optB88-vdW gives Ta$_2$Si$_3$C$_4$Ge (I$\bar{4}$m2, No. 119) (biaxially strained by -4.5% in the (110) plane) a theoretical band gap of 0.00 eV.
HISS predicts that Cu$_2$ZnSiSe$_2$Te$_2$ (Fmm2, No. 42) (under uniaxial strain of -1% in the [001] direction) has a theoretical minimum direct band gap of 1.439 eV, an energy relative to the unstrained structure of 0.391 meV/atom and a uniaxial stress (tension positive) of -0.520 GPa.